Calculated properties

With r2SCAN, from the optical spectrum, we obtain for Ti3CoN (space group Cmcm, orthorhombic) an intraband plasma energy ħω_p of 2.47 eV.